transition-state theory on r2SCAN+rVV10 run on amorphous SiO2, one HF molecule, at one cell's bottleneck, in a ring of 10 Si and 10 O atoms, centred 2.52 Å from the nearest atom of the undisturbed glass, closest contact H to O 2.42 Å (remark: not checked against measurements; a learned potential made the glass; may hold only below about 10^4 Pa; a lower path may be missing; uncertain by an order of magnitude or more; a real film may be far more permeable) finished: log10 of that cell's dilute-gas permeability in mol/(m s Pa) at 25 °C = -9.6